DFT results

crystal  symmetry  functional  K_0 [GPa]
CsAg2RhCl6  R-3, No. 148  MACE-MPA-0 (machine-learned potential)  17